Simulation summary

cubic TiN (space group Fm-3m), tensile loading in the [211] direction, uniaxial stress state
functional: DFT-r2SCAN
length of the most stretched Ti–N bond at 0% tensile strain: 2.116 angstrom
length of the most stretched Ti–N bond at 1% tensile strain: 2.127 angstrom
length of the most stretched Ti–N bond at 2.5% tensile strain: 2.144 angstrom
length of the most stretched Ti–N bond at 5% tensile strain: 2.177 angstrom
length of the most stretched Ti–N bond at 7.5% tensile strain: 2.214 angstrom
length of the most stretched Ti–N bond at 10% tensile strain: 2.258 angstrom